HfPt2Se3Te3 in Cm by PET-OMat-S (machine-learned potential) (remark: doubtful: it includes the strain energy of another functional's geometry) → enthalpy of formation -0.55 eV/atom
Ir$_2$NbRu in P4/mmm by DFT-HSE06 (remark: doubtful: it includes the strain energy of another functional's geometry) → enthalpy of formation -0.66 eV/atom
InPS in C2/m by rev-vdW-DF2 → Hill shear modulus 12.17 GPa, Hill Young's modulus E$_H$ 30.68 GPa, Poisson's ratio (Voigt–Reuss–Hill average) 0.261
GaMnRh in Pnma by DFT-PBEsol (remark: not the ground state) → DOS near E$_F$ (about ±0.4 eV) 0.682 states/eV per atom, spin polarisation of the electronic states near the Fermi level -4.77 %, Hill shear modulus 63.27 GPa, Hill Young's modulus E$_H$ 166.4 GPa, largest local spin magnetic moment μ$_{spin}$ 3.025 Bohr magnetons, Poisson's ratio (Voigt–Reuss–Hill average) 0.315
r-BN in R3m, pressurized to 4.5 GPa by non-SCC DFTB+LJ (tight binding) (remark: doubtful) → hole conductivity effective mass (directional harmonic mean) 0.938 m0
ordered In$_{0.2}$Ga$_{0.2}$Al$_{0.6}$P in R3m, +3.6% equibiaxial strain in (0001), other strain components zero by PET-MAD-S 1.6 (machine-learned potential) → strain-induced change in total energy 30.42 meV per atom, ⟨σ$_∥$⟩ (tension positive) 5.864 GPa
C18H4I4N4S4 in P-1 by HSE06+D3(BJ) (remark: doubtful) → electron effective mass m* 1.83 m0
La$_3$N$_2$Sn in I4/mmm by HSE12s → theoretical band gap E$_g$ 0.00 eV